DFT results

* AsI3 (C2/c, monoclinic): r2SCAN+D4 energy of formation -0.19 eV per atom [expt.: AsI3 (R-3): formation enthalpy = -57 kJ/mol (298 K)]